Computed values

wurtzite GaN (space group P63mc), vacancy of Ga, charge 0, spin 3/2, about C3v symmetry, nucleus: Ga with 4 N at 1.94 to 1.95 Å, 4.41 Å from the atom with the most spin, mean of 6 alike / PBEsol on HSE06 geometries (remark: the isotropic part lacks core polarization) / A_iso(⁶⁹Ga) -2.60 MHz / anisotropic part (A∥ − a_iso)/2 of the ⁶⁹Ga hyperfine interaction 0.28 MHz